With mTASK, we obtain for vacancy-ordered double perovskite Rb<sub>2</sub>SeBr<sub>6</sub> (at 4 GPa) a m<sub>h</sub>* (harmonic average over directions) of 1.342 m0.
Calculations on cubic NO2 (space group Im-3) with TASK yield a m<sub>h</sub>* (harmonic average over directions) of 2.494 m0 and a median photon energy of the optical transitions of 6.228 eV.
Calculations on ZnNbVO6 (space group Cm) with PBEsol yield a m<sub>h</sub>* (harmonic average over directions) of 1.523 m0.
Calculations on CuMgAlSe3 (space group Cm) with r2SCAN (remark: doubtful) yield a m<sub>h</sub>* (harmonic average over directions) of 0.924 m0.
With r2SCAN, we obtain for monoclinic CaNb<sub>2</sub>O<sub>6</sub> (space group C2/m) (remark: doubtful) a m<sub>h</sub>* (harmonic average over directions) of 1.497 m0.
Calculations on monoclinic HfZr<sub>2</sub>S<sub>3</sub>Se<sub>3</sub> (space group Cm) (under biaxial strain of +0.8% in the (001) plane) with r²SCAN+rVV10 yield a m<sub>h</sub>* (harmonic average over directions) of 0.726 m0.
Calculations on Ge2H6O2S (space group Cmcm) (-1.5% uniaxial strain along [010]) with MS0 yield a m<sub>h</sub>* (harmonic average over directions) of 1.628 m0.
With LDA, we obtain for trigonal Ca<sub>2</sub>ZnO<sub>3</sub> (space group P-3m1) a m<sub>h</sub>* (harmonic average over directions) of 0.888 m0.
Measurements on unstrained CdSe (P63mc) find a hole mass of 0.6 m_e (density-of-states). With PBEsol, we obtain for zinc-blende CdSe (space group F-43m) (+1.5% uniaxial strain along [111]) a m<sub>h</sub>* (harmonic average over directions) of 0.134 m0, a strain energy of 1.114 meV per atom and a uniaxial stress (tension positive) of 0.918 GPa.
Calculations on LiF5 (space group I41/amd) with r2SCAN (remark: doubtful) yield a m<sub>h</sub>* (harmonic average over directions) of 0.748 m0.
Calculations on monoclinic Hf<sub>4</sub>Se<sub>2</sub>TeS<sub>5</sub> (space group Cm) with r²SCAN+SOC yield a m<sub>h</sub>* (harmonic average over directions) of 0.293 m0.
With PBEsol, we obtain for monoclinic In<sub>4</sub>AsP<sub>3</sub>S<sub>8</sub>Se<sub>8</sub> (space group C2) a m<sub>h</sub>* (harmonic average over directions) of 0.664 m0.